First-principles data

Formula; Space group; Case; Theory; Remark; Result
Bi1 F8 Ta1; P2₁/m; holes; r²SCAN+SOC; The holes are so heavy that they may hop rather than move in bands, which the calculation assumes; "Seebeck coefficient at 600 K and a carrier concentration of 1e+18 cm⁻³ 807 μV/K; Seebeck coefficient at 600 K and a carrier concentration of 1e+19 cm⁻³ 609 μV/K; Seebeck coefficient at 600 K and a carrier concentration of 1e+20 cm⁻³ 410 μV/K; Seebeck coefficient at 600 K and a carrier concentration of 1e+21 cm⁻³ 213 μV/K"
Bi2 Ca1 Sr1 Zn1; Cmc2₁; holes; r²SCAN+SOC; The undoped crystal's own electrons and holes change the coefficient by 10 μV/K or more up to 10¹⁹ per cm³ at 300 K, up to 10²⁰ at 600 K and up to 10²⁰ at 900 K, and the second set's often at heavier doping and lower temperature too. Those values, of which some even have their sign reversed, hang on the overlap, and on giving electrons and holes the same relaxation time. r2SCAN can close a real gap. HSE06 gives these bands no gap; "Seebeck coefficient at 600 K and a carrier concentration of 1e+18 cm⁻³ -16 μV/K; Seebeck coefficient at 600 K and a carrier concentration of 1e+19 cm⁻³ -7 μV/K; Seebeck coefficient at 600 K and a carrier concentration of 1e+20 cm⁻³ 61 μV/K; Seebeck coefficient at 600 K and a carrier concentration of 1e+21 cm⁻³ 31 μV/K"
O1 Se1 Te1; P2₁/m; holes; HSE06+SOC; -; "Seebeck coefficient at 600 K and a carrier concentration of 1e+18 cm⁻³ 605 μV/K; Seebeck coefficient at 600 K and a carrier concentration of 1e+19 cm⁻³ 408 μV/K; Seebeck coefficient at 600 K and a carrier concentration of 1e+20 cm⁻³ 221 μV/K; Seebeck coefficient at 600 K and a carrier concentration of 1e+21 cm⁻³ 90 μV/K"
Ba1 Ca1 Mg1 Te3; Cmcm; negative charge carriers (e⁻); HSE06+SOC; -; "Seebeck coefficient at 600 K and a carrier concentration of 1e+18 cm⁻³ -479 μV/K; Seebeck coefficient at 600 K and a carrier concentration of 1e+19 cm⁻³ -284 μV/K; Seebeck coefficient at 600 K and a carrier concentration of 1e+20 cm⁻³ -115 μV/K"
vimsite (calcium metaborate dihydrate); -; holes; HSE06+SOC; -; "Seebeck coefficient at 600 K and a carrier concentration of 1e+18 cm⁻³ 793 μV/K; Seebeck coefficient at 600 K and a carrier concentration of 1e+19 cm⁻³ 595 μV/K; Seebeck coefficient at 600 K and a carrier concentration of 1e+20 cm⁻³ 397 μV/K; Seebeck coefficient at 600 K and a carrier concentration of 1e+21 cm⁻³ 204 μV/K"
K2ZrSi3O9; P63/m; holes; HSE06+SOC; The holes are so heavy that they may hop rather than move in bands, which the calculation assumes; "Seebeck coefficient at 600 K and a carrier concentration of 1e+18 cm⁻³ 830 μV/K; Seebeck coefficient at 600 K and a carrier concentration of 1e+19 cm⁻³ 632 μV/K; Seebeck coefficient at 600 K and a carrier concentration of 1e+20 cm⁻³ 434 μV/K; Seebeck coefficient at 600 K and a carrier concentration of 1e+21 cm⁻³ 238 μV/K"
ordered CdSe₀.₅S₀.₅; P-4m2; holes; r²SCAN+SOC; -; "Seebeck coefficient at 600 K and a carrier concentration of 1e+18 cm⁻³ 640 μV/K; Seebeck coefficient at 600 K and a carrier concentration of 1e+19 cm⁻³ 443 μV/K; Seebeck coefficient at 600 K and a carrier concentration of 1e+20 cm⁻³ 256 μV/K; Seebeck coefficient at 600 K and a carrier concentration of 1e+21 cm⁻³ 116 μV/K"
Ba4Ti3O10; I4/mmm; electrons; r²SCAN+SOC; -; "Seebeck coefficient at 600 K and a carrier concentration of 1e+18 cm⁻³ -602 μV/K; Seebeck coefficient at 600 K and a carrier concentration of 1e+19 cm⁻³ -404 μV/K; Seebeck coefficient at 600 K and a carrier concentration of 1e+20 cm⁻³ -208 μV/K; Seebeck coefficient at 600 K and a carrier concentration of 1e+21 cm⁻³ -59 μV/K"
In1 S6 Sb3; P2₁/m; negative charge carriers (e⁻); r²SCAN+SOC; -; "Seebeck coefficient at 600 K and a carrier concentration of 1e+18 cm⁻³ -591 μV/K; Seebeck coefficient at 600 K and a carrier concentration of 1e+19 cm⁻³ -392 μV/K; Seebeck coefficient at 600 K and a carrier concentration of 1e+20 cm⁻³ -192 μV/K; Seebeck coefficient at 600 K and a carrier concentration of 1e+21 cm⁻³ -67 μV/K"
As1 F3 Ga1 H2 O4 Rb1; C2/c; negative charge carriers (e⁻); r²SCAN+SOC; -; "Seebeck coefficient at 600 K and a carrier concentration of 1e+18 cm⁻³ -507 μV/K; Seebeck coefficient at 600 K and a carrier concentration of 1e+19 cm⁻³ -311 μV/K; Seebeck coefficient at 600 K and a carrier concentration of 1e+20 cm⁻³ -134 μV/K"
Ba1 Ca1 Mg1 P1 Sb1; Cmc2₁; negative charge carriers (e⁻); r²SCAN+SOC; The undoped crystal's own electrons and holes change the coefficient by 10 μV/K or more up to 10¹⁸ per cm³ at 900 K, and the second set's often at heavier doping and lower temperature too. Those values hang on the gap, and on giving electrons and holes the same relaxation time. r2SCAN usually makes a gap too narrow. HSE06 gives these bands a gap of 1.19 eV; "Seebeck coefficient at 600 K and a carrier concentration of 1e+18 cm⁻³ -498 μV/K; Seebeck coefficient at 600 K and a carrier concentration of 1e+19 cm⁻³ -303 μV/K; Seebeck coefficient at 600 K and a carrier concentration of 1e+20 cm⁻³ -130 μV/K; Seebeck coefficient at 600 K and a carrier concentration of 1e+21 cm⁻³ -40 μV/K"
ordered ZnSn₀.₅Ge₀.₅As₂; I-4; holes; HSE06+SOC; -; "Seebeck coefficient at 600 K and a carrier concentration of 1e+18 cm⁻³ 544 μV/K; Seebeck coefficient at 600 K and a carrier concentration of 1e+19 cm⁻³ 348 μV/K; Seebeck coefficient at 600 K and a carrier concentration of 1e+20 cm⁻³ 176 μV/K; Seebeck coefficient at 600 K and a carrier concentration of 1e+21 cm⁻³ 72 μV/K"